{"compound": "baddeleyite (ZrO2)", "system": "F-for-O substitution adjacent to a Nb-for-Zr substitution (F_O–Nb_Zr), charge 0, spin 1, on the O site with 3 Zr at a mean 2.09 Å, about C1 symmetry, nucleus: F with 2 Zr at 2.15 to 2.26 Å and 1 Nb at 2.22 Å, part of the defect, 2.22 Å from the atom with the most spin", "method": "DFT-HSE06", "remark": "in a test radical the isotropic part was over 25% off the all-electron value", "Fermi contact hyperfine constant for ¹⁹F [MHz]": -1.40, "anisotropic ¹⁹F hyperfine constant b (A∥ = a + 2b) [MHz]": 10.3}